With RPBE//r²SCAN+rVV10, we obtain for the etch step *OH + *OH → *O + H2O(g) (H2O forming from OH and a neighbouring OH; once the site has reacted with 2 HCl) on clean (110) face of SnO2 in the tetragonal rutile structure (simulation cell of 1.29 nm²) (remark: not checked against measurements; a better way to the gas may need less; sensitive to the slab's thickness) a desorption energy of the gas-phase product of 1.15 eV.
With rev-vdW-DF2//r²SCAN+rVV10, we obtain for the reaction O-SiH(NMe2)2* + H2O → O-SiH(NMe2)(OH)* + HNMe2 (co-reactant's ligand exchange; following O-H* + SiH(NMe2)3 → O-SiH(NMe2)2* + HNMe2; the grafted Si is bonded to one O of the surface) on hydroxylated m-HfO2(-111) (2.3 terminal OH nm⁻², 2.3 bridging OH nm⁻²) (in-plane supercell area of 1.31 nm²) (remark: not checked against measurements; includes a rearrangement after desorption; the by-product is still bonded) a desorption energy of the gas-phase product of -0.24 eV.
With rev-vdW-DF2//r²SCAN+rVV10, we obtain for the etch step (*O)3Si(OH) + HF(g) + NH3(g) → (*O)2SiF(OH) + *OH + NH3(g) (HF breaking the Si-O back bond, with NH3 as the proton's relay) on hydroxylated α-cristobalite SiO2(101) with 4.9 single silanols per nm² (surface area of 1.63 nm² per cell) (remark: not checked against measurements; a better way to the gas may need less; the product is barely a minimum) a product desorption energy of 0.61 eV.
Calculations on the etch step *RuF3 + *F → RuF4(g) (the Ru is an adatom, and takes F from the terrace) on RuAl(110) at a terrace F density of 9.0 per nm² (surface area of 1.00 nm² per cell) with r²SCAN+rVV10 (remark: not checked against measurements; includes a rearrangement of the surface; its electronic state is in doubt; other bonds change too; r2SCAN+rVV10's magnetism here may be an artefact; the open-shell product is less sure) yield a product desorption energy of 4.34 eV.
With HSE06-D3(BJ)//r²SCAN+rVV10, we obtain for the etch step *ZrF4 + *O + HF(g) + HF(g) → *ZrF4-F + *O-H + HF(g) (HF splitting its H-F bond over ZrF4 and O, with a second HF as the proton's relay) on ZrO2(-111) (monoclinic), fluorinated, 18.0 F per nm² (r(Zr–O) 1.97, 1.99 and 2.24 Å, r(Zr–F) 2.02, 2.07, 2.16 and 2.36 Å in the initial state, 1.33 nm² cell) (remark: not checked against measurements; a better way to the gas may need less; the surface is metastable, as it has a lower form) a desorption energy of the gas-phase product of 0.42 eV.
With r²SCAN+rVV10, we obtain for the reaction O-H* + TiCp(NMe2)3 → O-Ti(C5H5)(NMe2)2* + HNMe2 (first ligand exchange) on hydroxylated α-Al2O3(0001), with 15.3 bridging OH per nm² (1.37 nm² cell) (remark: not checked against measurements; includes a rearrangement after desorption; other bonds change too) a desorption energy of the gas-phase product of -0.57 eV.
Calculations on the etch step *GaCl + *N + HF(g) + HF(g) → *GaCl-F + *N-H + HF(g), where F is shared with Ga and Ga (HF splitting its H-F bond over GaCl and N, with a second HF as the proton's relay) on (0001) surface of GaN with an Cl : top-Ga ratio of 3 : 4 (site with one N atom initially bonded to four Ga atoms (1.93, 1.94, 1.95, 1.98 Å), 1.05 nm² surface cell) with HSE06-D3(BJ)//r²SCAN+rVV10 (remark: not checked against measurements; a better way to the gas may need less; other bonds change too; the polar slab has an unscreened field; the product isn't quite the equation's) yield a product desorption energy of 0.02 eV.
Calculations on the etch step (*C)3CH + O(g) → (*C)3C• + OH(g) (O• taking H) on diamond(111), with one H on each top C atom (0.88 nm² cell) with HSE06-D3(BJ)//r²SCAN+rVV10 with a ωB97M-V cluster correction (remark: not checked against measurements; other bonds change too) yield a product desorption energy of 4.43 eV.